compound & case & functional & remark & isotropic ⁹⁹Tc hyperfine coupling a [MHz] & axial ⁹⁹Tc hyperfine coupling b (A∥ = a + 2b) [MHz] \\
\hline
cassiterite (tin(IV) oxide) & technetium substitutional on tin (TcSn), charge +2, spin 1/2, about D2h symmetry, nucleus: Tc with 6 O at 1.89 to 1.93 Å, part of the defect and with the most spin & r2SCAN on HSE06 geometries & transition-metal guests' couplings missed their lab check; the orbital term is left out, and may be large & -268 & -122 \\